Computed values

Cu2HgSiS4 (space group Pmn21), N on S's site, site 2a at 0 0.36 0.09
functional: HSE06
remark: further charges may be stable
transition level above valence band (0/-1): 0.55 eV
transition level below conduction band (0/-1): 1.09 eV

Sb₃ScSr₃ (space group P2₁/c, monoclinic), (001) surface plane, Sr termination above Sb
functional: r²SCAN+rVV10
outer atoms move out from slab middle (Sr): -0.14 Å

CsAuTe (space group Pmma), (011) surface, ending in Te over Cs
functional: r²SCAN+rVV10
outer atoms move out from slab middle (Te): -0.08 Å

Ca₄N₄Ti (space group P-1, triclinic), C_N center, Wyck. 2i, x/a = 0.12, y/b = 0.17, z/c = 0.57
functional: r²SCAN with HSE06 band edges
zero phonon line (hole capture at charge -1): 1.36 eV
relaxation energy (hole capture at charge -1): 0.45 eV
mean phonon energy (hole capture at charge -1): 59 meV
lower bound on the Huang Rhys factor (hole capture at charge -1): 7.6
classical barrier to nonradiative capture (hole capture at charge -1): 0.46 eV
emission peak if radiative (hole capture at charge -1): 0.91 eV

Sr16Cu8O23 (space group P-1), (010) surface, ending in O (out of SrO) over Cu, Sr (out of SrO), O (out of SrO), O, Sr, O, Sr (out of SrO) and Cu, from the bulk band edges
functional: r2SCAN
ionization potential: 4.22 eV

AgCsHfTe₃ (space group P2₁/m, monoclinic)
functional: r²SCAN+rVV10
nearest neighbours (Ag–Te): 2.79 Å
nearest neighbours (Hf–Te): 2.81 Å
nearest neighbours (Cs–Te): 3.74 Å

Rb4ThMo4O16 (space group C2/c), Ba on Rb's site, site 8f at 0.23 0.25 0.65, in the growth that favours it most
functional: r²SCAN with HSE06 band edges
remark: further charges may be stable
formation energy with Fermi level at valence band top (charge +1): -3.01 eV
formation energy with Fermi level at valence band top (charge 0): 0.81 eV

Si, diffusion of interstitial H, q=+1
functional: r2SCAN
migration barrier (in all three dimensions): 0.48 eV

Ga₂InSc (space group P4/mmm, tetragonal), (100) surface plane, ScGa termination above InGa and, on the other side, InGa termination above ScGa
functional: r2SCAN
mean surface energy: 0.90 J/m²
mean tensile surface stress averaged over directions: 2.2 N/m

C₆H₅Br₃Se (space group C2/c, monoclinic), (010) surface plane, half a layer of Br termination above 2 Se
functional: r²SCAN+rVV10
filled surface states above valence top: 0.14 eV
tensile surface stress averaged over directions: 0.1 N/m

BaMo₀.₇Sn₀.₃(PO₄)₂ (space group P-1, triclinic), statistically disordered mixed crystal
functional: HSE06
computed band gap: 2.10 eV

MgNbO₆Pt (space group P4₂nm, tetragonal), (001) surface plane, half a layer of MgO₂ termination above NbO₂
functional: r2SCAN
work function: 5.80 eV